{"formula": "LuCuTe2", "sg": "P3m1", "case": "temperature: 600, bands: hse06, doping: 20", "xc": "r²SCAN's bands fitted to HSE06's (with spin-orbit coupling)", "signed HSE06+SOC energy gap of the underlying bands (negative = overlap) [eV]": 0.95}
{"formula": "CsSbO2", "sg": "C2/c", "case": "temperature: 300, bands: hse06, doping: 19", "xc": "r²SCAN's bands fitted to HSE06's (with spin-orbit coupling)", "signed HSE06+SOC energy gap of the underlying bands (negative = overlap) [eV]": 3.34}
{"formula": "Li2MgH4", "sg": "Fd-3m", "case": "temperature: 600, bands: hse06, doping: 21", "xc": "r²SCAN's bands fitted to HSE06's (with spin-orbit coupling)", "signed HSE06+SOC energy gap of the underlying bands (negative = overlap) [eV]": 4.94}
{"formula": "NaNbTe2", "sg": "P63/mmc", "case": "temperature: 600, bands: hse06, doping: 20", "xc": "r²SCAN's bands fitted to HSE06's (with spin-orbit coupling)", "signed HSE06+SOC energy gap of the underlying bands (negative = overlap) [eV]": 0.78}
{"formula": "Na2PdH4", "sg": "I4/mmm", "case": "temperature: 600, bands: hse06, doping: 21", "xc": "r²SCAN's bands fitted to HSE06's (with spin-orbit coupling)", "signed HSE06+SOC energy gap of the underlying bands (negative = overlap) [eV]": 3.42}
{"formula": "Y2SiCl2", "sg": "P-3m1", "case": "temperature: 300, bands: hse06, doping: 20", "xc": "r²SCAN's bands fitted to HSE06's (with spin-orbit coupling)", "signed HSE06+SOC energy gap of the underlying bands (negative = overlap) [eV]": 0.28}
{"formula": "lead(II) telluride (PbTe)", "sg": "R-3m", "case": "temperature: 600, bands: hse06, doping: 20", "xc": "r²SCAN's bands fitted to HSE06's (with spin-orbit coupling)", "signed HSE06+SOC energy gap of the underlying bands (negative = overlap) [eV]": 0.10}